Computed values

Al2VF9 (space group P-3m1, no. 164) was studied in r2SCAN+U (remark: without LO-TO splitting), where its highest-frequency Γ mode without LO–TO splitting equals 751 cm^-1.